Computed values

Q: What does transition-state theory on rev-vdW-DF2//r2SCAN+rVV10 give for the reaction O-H* + SnBr4 → O-SnBr3* + HBr (first ligand exchange) on α-cristobalite SiO2(101) with 4.9 single silanols per nm² (1.63 nm² cell) (remark: r2SCAN+rVV10 missed its lab check on barriers; the products lie above the transition state)?
A: The log10 of the reaction rate per free site (s⁻¹) from the gas phase at 1 Torr and 100 °C is -4.4, the log10 of the reaction rate per free site (s⁻¹) from the gas phase at 1 Torr and 200 °C is -3.7, the log10 of the reaction rate per free site (s⁻¹) from the gas phase at 1 Torr and 300 °C is -3.3, the log10 of the reaction rate per free site (s⁻¹) from the gas phase at 1 Torr and 400 °C is -2.9, the log10(k_f/s⁻¹) at 100 °C starting from the adsorbed pre-reaction complex is 2.4 and the log10(k_f/s⁻¹) at 200 °C starting from the adsorbed pre-reaction complex is 4.3.